| Compound | Case | Theory | Remark | Gibbs free energy change for the reaction at 25 °C [kJ mol⁻¹] | Electronic energy change of the reaction [kJ mol⁻¹] |
|---|---|---|---|---|---|
| reaction H2O + Ga(OH)2(NHGa(OH)2(H2O))(H2O) → Ga(OH)2(NH2)(H2O) + Ga(OH)3(H2O) in water | un-ionized molecules at 1 M in pure water, without explicit solvation | ωB97M-V/SMD//B3LYP-D4 | checked against only a few measurements | -13.1 | 18.6 |